{"formula": "the gas-phase abstraction SiCl(CH3)3 + OH → SiCl(CH2)(CH3)2 + H2O", "xc": "ωB97X-D3(BJ)", "O-H distance (new bond in the second product) [Å]": 0.96, "O-H Mayer bond order (new bond in the second product)": 1.00, "Hirshfeld charge on the O in the second product [e]": -0.33}
{"formula": "oxidative addition (OA) saddle point of the gas-phase reaction Pt(CH2CHCH2)2 + CH3OH → PtH(CH2CHCH2)2(CH3O)", "case": "singlet pathway", "xc": "ωB97X-D3(BJ)", "O-H distance (breaking bond) [Å]": 1.54, "O-H Mayer bond order (breaking bond)": 0.25, "Pt-O distance (forming bond) [Å]": 2.07, "Pt-O Mayer bond order (forming bond)": 0.53, "Pt-H distance (forming bond) [Å]": 1.57, "Pt-H Mayer bond order (forming bond)": 0.72}
{"formula": "the reactant complex of the gas-phase oxidative addition MoI4 + CH3OH → MoH(CH3O)I4", "case": "triplet", "xc": "ωB97X-D3(BJ)", "O-H distance (bond that the reaction breaks) [Å]": 0.97, "O-H Mayer bond order (bond that the reaction breaks)": 0.93, "Mo-O distance (bond that the reaction forms) [Å]": 2.28, "Mo-O Mayer bond order (bond that the reaction forms)": 0.27, "Mo-H distance (bond that the reaction forms) [Å]": 2.77, "Mo-H Mayer bond order (bond that the reaction forms)": 0.00}